Ca2YZn3 in P4/mmm, tetragonal was studied in PBEsol, where its lowest optical phonon at the zone centre (negative if imaginary) equals 75.84 cm⁻¹, its resistivity from phonons at 300 K (in the basal plane) equals 27.68 μΩ cm, its resistivity from phonons at 300 K (along c) equals 33.49 μΩ cm, its electron-phonon coupling constant λ equals 0.459 and its electrons' mean free path at 300 K equals 4.789 nm.

Within LDA, Mn8B3C in P422, tetragonal (remark: doubtful: it includes the strain energy of another functional's geometry) is found to have a formation energy of -0.35 eV/atom.

Within HSE06, ZrV2O in Cmmm, orthorhombic (remark: doubtful: it relaxed to a cell whose proportions differ from the given one's by over 8%) is found to have a volume of 13.3 Å³/atom.

Within TM, SrZrP2O8 in C2/m, monoclinic is found to have a formation energy of -2.89 eV/atom.